First-principles data

[GGA-PBEsol] monoclinic BiCaO4Sb (#8): transverse speed of sound in a polycrystal = 2.070 km/s, elastic Debye temperature = 269.6 K
[r²SCAN] Sc4GaGeC2 (P-6m2), (11-20) surface, 4.9 Å film: surface energy = 1.53 J/m2